[HSE06] β-silicon nitride, silver interstitial migration, 1+ charge state (remark: this method missed its lab check): migration barrier (along [0 0 1]) = 0.07 eV